First-principles data

Q: What does DFT-r2SCAN give for an isolated S solute atom in CaPdIn2 in Cmcm, orthorhombic (remark: it replaces In; with a chemical potential of -0.55 eV for the replaced atom)?
A: The solution enthalpy referenced to the pure solute element is -1.03 eV.

Q: What does DFT-HSE06 give for the (110) surface of Ba2FeTaO6 in Fm-3m (ending in half a plane of O over Ba2FeTaO2, from the bulk band edges)?
A: The IP is 7.13 eV.